Computed values

| Crystal | Symmetry | System | Theory | Remark | Surface energy [J/m²] |
|---|---|---|---|---|---|
| hexagonal Zn2WMoN4 (11-20) surface | P-6m2 | d_slab = 7.2 Å | PET-OMat-S (machine-learned potential) | - | 1.9 |
| rhombohedral InGa4As2Sb3 (11-20) surface | R3m | d_slab = 8.5 Å | HSE06 | doubtful: it includes the strain energy of another functional's geometry | 0.5 |